a free-standing (001) film of 6 cation layers cut from polar orthorhombic (Pca21) HfO2, polar axis c, with 2 × (O added as a peroxide) on each face per 26 Å² cell, faces named by its polarization as cut
functional: r2SCAN+rVV10
remark: not checked against measurements; the film left that phase as it relaxed, and what it became depends on the search
slab energy in excess of the bulk crystal and free O$_{2}$ at 0 K, divided by the total area of both surfaces: 2.210 J m⁻²
energy above the monoclinic bulk (space group P21/c), with O$_{2}$ referenced to the free molecule at 0 K: 647.2 meV per cation
E$_{vac}$ at the face with positive polarisation charge referenced to E$_{vac}$ at the face with negative polarisation charge: 0.00 eV

T-phase (P42/nmc) ZrO$_{2}$ (001) film with 2 layers of metal ions and vacuum on both sides, indexing cell: 3.6 × 3.6 × 5.2 Å, surface substitution: O → 2 F, count on each face: 2 per 26 Å² cell
functional: LDA on r2SCAN+rVV10 geometries
remark: not checked against measurements; the film left that phase as it relaxed, and what it became depends on the search
area-normalized excess energy ΔE/2A (average of both faces, relative to the crystal and free HF and H$_{2}$O at 0 K): -1.415 J m⁻²
formation energy relative to bulk monoclinic P21/c and gas-phase HF and H$_{2}$O at 0 K: -1086.2 meV per cation
reaction energy ΔE$_{r}$ of the pristine film with HF, releasing H$_{2}$O, per O replaced by 2 F (negative if favourable): -2.378 eV
abs(E$_{vac}$(top face) − E$_{vac}$(bottom face)): 0.00 eV

a free-standing (001) film of 6 cation layers cut from polar orthorhombic (Pca21) Hf0.5Zr0.5O2, polar axis c, Hf and Zr in alternate planes, at +3% biaxial strain, with 1 × (OH⁻ added on the positive face and H⁺ added on the negative face) per 28 Å² cell
functional: one-shot HSE06 on r2SCAN+rVV10 orbitals and geometries
remark: not checked against measurements; includes the effect of the field from its faces' net charge
excess energy per surface area (mean of both faces, relative to the equally strained crystal and free H2O at 0 K): 1.177 J/m²
energy relative to the bulk monoclinic (P21/c) phase without strain and free H2O at 0 K: 489.1 meV per cation